First-principles data

[ωB97X-D3(BJ)] gaseous TaF(OH)⁺, triplet, cation of: fluoro(hydroxo)tantalum: Ta-F distance = 1.827 Å, Ta-O distance = 1.810 Å, F-Ta-O angle = 130 degrees
[ωB97X-D3(BJ)] gaseous TaF(OH), name: fluoro(hydroxo)tantalum (remark: a ground state's spin is unsure): Ta-F distance = 1.901 Å, Ta-O distance = 1.888 Å, F-Ta-O angle = 179 degrees
[ωB97X-D3(BJ)] gaseous TaF2(OH)⁺, doublet, cation of: difluoro(hydroxo)tantalum: Ta-F distance (center to ligand) = 1.822 Å, Ta-O distance = 1.804 Å, F-Ta-F angle = 122 degrees, F-Ta-O angle = 119 degrees
[ωB97X-D3(BJ)] the transition state of the gas-phase abstraction TaF5 + CH3 → TaF4 + CH3F, doublet path: Ta-F distance (breaking bond) = 2.02 Å, Ta-F Mayer bond order (breaking bond) = 0.61, C-F distance (forming bond) = 1.81 Å, C-F Mayer bond order (forming bond) = 0.31
[ωB97X-D3(BJ)] transition state for the gas-phase silylation reaction TaF5 + SiH2Cl2 → Ta(SiHCl2)F4 + HF, on the singlet potential energy surface: Ta-F distance (breaking bond) = 2.23 Å, Ta-F Mayer bond order (breaking bond) = 0.39, H-Si distance (breaking bond) = 1.96 Å, H-Si Mayer bond order (breaking bond) = 0.27, Ta-Si distance (forming bond) = 2.80 Å, Ta-Si Mayer bond order (forming bond) = 0.50
[ωB97X-D3(BJ)] gas-phase formation of Ta(CH3O)F4 and HF from TaF5 and CH3OH by protonolysis: Ta-F distance (reacting bond in the first reactant) = 1.85 Å, Ta-F Mayer bond order (reacting bond in the first reactant) = 1.07, Hirshfeld charge on the Ta in the first reactant = 1.04 e, H-O distance (reacting bond in the second reactant) = 0.96 Å, H-O Mayer bond order (reacting bond in the second reactant) = 0.98
[ωB97X-D3(BJ)] gaseous TaF3(OH), name: trifluoro(hydroxo)tantalum: Ta-F distance (center to ligand) = 1.879 Å, Ta-O distance = 1.876 Å, smallest F-Ta-F angle = 94 degrees, largest F-Ta-F angle = 139 degrees, smallest F-Ta-O angle = 99 degrees, largest F-Ta-O angle = 141 degrees
[ωB97X-D3(BJ)] transition state for the gas-phase protolysis reaction TaF5 + N2H4 → Ta(NH2NH)F4 + HF, on the singlet potential energy surface: Ta-F distance (breaking bond) = 2.21 Å, Ta-F Mayer bond order (breaking bond) = 0.42, H-N distance (breaking bond) = 1.31 Å, H-N Mayer bond order (breaking bond) = 0.38, Ta-N distance (forming bond) = 2.17 Å, Ta-N Mayer bond order (forming bond) = 1.12